G0W0@r²SCAN gives trigonal YAl3Te6 (yttrium aluminum telluride) (P-31c) an electrons' onset of fast impact ionisation by G0W0 of 5.9 eV, a holes' onset of fast impact ionisation by G0W0 of 4.7 eV, a lifetime of electrons 15 eV above the conduction bottom by G0W0 of 0.60 fs and a calculated band gap by G0W0, as the ionisation rates use it of 3.07 eV.